## C3 Hf2 N1 Zr2 (R-3m, #166)
r2SCAN results
remark: doubtful: it includes the strain energy of another functional's geometry
enthalpy of formation: -1.4 eV per atom

## Se2 Ta1, sheet
PBEsol results
enthalpy of formation: -0.8 eV per atom

## Cs1 I6 Rb1 Sn1 (P42/mmc, #131)
MACE-MPA-0 (machine-learned potential) results
enthalpy of formation: -1.1 eV per atom

## MnP-type MnAs (Pnma)
PBE results
remark: not the ground state
enthalpy of formation: -0.2 eV per atom
measured: MnAs (hexagonal, P63/mmc): formation enthalpy -57 kJ/mol (298 K)